Computed values

When the (110) surface of ScHfCu (space group I4mm) (8.9 Å film) is calculated with PET-MAD-S 1.6 (machine-learned potential), the surface energy per unit area is 1.59 J m⁻².
When a slab cut parallel to the (100) plane of CaMg2Cu4 (ca. 13 Å thick, in the ordered crystal's own setting) is calculated with MS-B86bl, the density of states N(E) averaged over approximately EF ± 0.2 eV is 0.422 states/eV per atom.
We ran rev-vdW-DF2 on LuScCl4Br2 (space group No. 5) and found that its mean atomic volume is 28.5 A^3/atom.
We ran HSE06 on a neutral Se-site vacancy (VSe) (site 1 of 4) in MgCd7Se4Te4 (space group No. 156) (vs. pure elements, 48 atoms/cell) (remark: doubtful: it includes the strain energy of another functional's geometry) and found that its formation energy is 3.21 eV.
We ran LDA on YZr2Ga9 (space group No. 123) (remark: doubtful) and found that its density of states N(E) averaged over approximately EF ± 0.4 eV is 0.381 states/eV per atom.
When a 2D slab of ZrSHCl (space group No. 160) (1L nanosheet) is calculated with r²SCAN+D3(BJ) (remark: doubtful), the ionization energy is 7.04 eV.
We ran LDA on V3CrRu4 (space group No. 229) (remark: doubtful: it includes the strain energy of another functional's geometry) and found that its energy of mixing ΔE_mix (reference states: VRu and CrRu, both in space group Pm-3m) is -12.54 meV atom⁻¹.
When MnPd3Al4 (space group No. 123) is calculated with r²SCAN+SOC, the density of states N(E) averaged over approximately EF ± 0.2 eV is 0.378 states/eV per atom, the maximum site-projected spin moment is 2.945 μB and the maximum absolute m_orb over all atomic sites is 0.009 μB.
When neutral Ru on the Pd site (RuPd) (5-fold site) in La2Pd3RuGe4 (space group No. 115) (vs. pure elements, 30 atoms/cell) is calculated with GGA-PBEsol, the formation energy is 0.91 eV.
We ran r²SCAN on the (10-10) surface of AgCuNiSn (space group R-3m) (6.3 Å film) and found that its surface energy per unit area is 1.16 J m⁻².
We ran mBEEF on a neutral Mn-site vacancy (VMn) in HfMn4Al (space group No. 216) (supercell of 24 atoms) (remark: doubtful) and found that its density of states N(E) averaged over approximately EF ± 0.4 eV is 0.834 states/eV per atom, its spin polarization ratio near the Fermi energy is -14.58 %, its total spin magnetic moment of the cell is 15.54 μB and its maximum site-projected spin moment is 2.570 μB.
When caesium magnesium bromide (space group No. 194) is calculated with HSE06, the theoretical bandgap energy is 5.32 eV.
We ran MN15-L on Co substituting for Ni (next to 1 Ti and 7 Zn) in TiNi3Zn2 (space group P-3m1) (16.7% Co) and found that its density of states N(E) averaged over approximately EF ± 0.4 eV is 0.668 states/eV per atom.
When the Fe2Ir(100) surface (space group No. 12) (d_slab = 4.2 Å) is calculated with HISS, the theoretical bandgap energy is 0.00 eV.
We ran r²SCAN+rVV10 on Ag6Cu (space group No. 148) and found that its ΔHf is 0.06 eV per atom.
When a neutral Zr-site vacancy (VZr) (site 1 of 3) in Hf2Zr4CN5 (space group No. 47) (supercell of 48 atoms) is calculated with HSE12s, the density of states N(E) averaged over approximately EF ± 0.4 eV is 0.238 states/eV per atom.
When LaPdCd (space group P-62m) is calculated with r²SCAN, the mean atomic volume is 23.9 A^3/atom.
When Y3TaO7 (space group No. 20) is calculated with RS-DDH, the theoretical bandgap energy is 5.57 eV.
We ran HSEsol on the AgCuAl2Te4(100) surface (space group No. 121) (d_slab = 15.2 Å) and found that its theoretical direct band gap is 1.289 eV.
We ran r²SCAN on the PtNiZn3(001) surface (space group No. 15) (d_slab = 4.3 Å) (remark: doubtful) and found that its density of states N(E) averaged over approximately EF ± 0.2 eV is 0.469 states/eV per atom.
When a F substitutional on H (FH) (1-fold site) in Ca4Rh3H12 (space group No. 229) (substitution level 1/24) is calculated with rMS-RPBEl (remark: doubtful), the density of states N(E) averaged over approximately EF ± 0.4 eV is 0.139 states/eV per atom.
When the LaPt4CuGa2(11-20) surface (space group No. 166) (d_slab = 6.4 Å) is calculated with GGA-PBEsol, the surface energy per unit area is 1.44 J m⁻².
When TiNi3Si8 (space group No. 166) is calculated with HSE06, the density of states N(E) averaged over approximately EF ± 0.4 eV is 0.298 states/eV per atom.
We ran r²SCAN on Pt6NiZn2 (space group No. 69) and found that its density of states N(E) averaged over approximately EF ± 0.2 eV is 0.755 states/eV per atom, its GH is 76.85 GPa, its VRH Young's modulus is 207.6 GPa, its Poisson's ratio from the Hill-averaged bulk and shear moduli is 0.351, its polycrystalline longitudinal sound velocity is 4.358 km s⁻¹ and its polycrystalline transverse sound velocity is 2.089 km s⁻¹.
When the (11-20) surface of SrCaNF (space group R3m) (5.4 Å film) is calculated with r²SCAN+SOC, the ionization energy is 2.60 eV.
When Cu2Si (space group No. 189) is calculated with HISS, the theoretical bandgap energy is 0.00 eV.
We ran r²SCAN on a Ni substitutional on Cu (NiCu) in Cu2Al3 (space group No. 164) (substitution level 1/12) and found that its substitutional energy is -1.38 eV.
We ran rMS-RPBEl on Ba2SrFe2SnO9 (space group No. 164) (remark: doubtful: it includes the strain energy of another functional's geometry) and found that its energy of mixing ΔE_mix (reference states: Sr3Fe2SnO9 and Ba3Fe2SnO9, both in space group P-3m1) is 0.664 meV atom⁻¹.
We ran GGA-PBEsol on the Sr6Pt2Pd(11-20) surface (space group No. 162) (d_slab = 11.0 Å) and found that its surface energy per unit area is 0.66 J m⁻².
We ran HSE06 on the Nb6Mo5Ru(001) surface (space group No. 71) (d_slab = 6.8 Å) and found that its theoretical bandgap energy is 0.00 eV.
When the (001) surface of LuAlO3 (space group Pnma) (7.6 Å film) is calculated with r²SCAN, the CBM depth below vacuum is 2.49 eV.
When zinc aluminum selenide (space group No. 141) is calculated with HSE06, the theoretical widest gap in the density of states around EF is 2.494 eV and the theoretical E_LUMO − E_HOMO is 2.494 eV. When ZnAl2Se4 (I-4) is measured, the band gap is 3.68 eV (single crystal, 10 K, direct, from A exciton series limit, E||c, excitonic reflection spectra).